Compound, Symmetry, System, Functional, Result
ZrAlFe4, No. 51, nonmagnetic calculation, DFT-PBEsol, electronic DOS in a window of about ±0.4 eV centered on the Fermi energy 1.571 states/eV per atom; ΔE relative to the FM-initialized calculation 132.3 meV per Fe atom
NbZrSi2O8, No. 119, -, DFT (LDA), electronic DOS in a window of about ±0.4 eV centered on the Fermi energy 0.248 states/eV per atom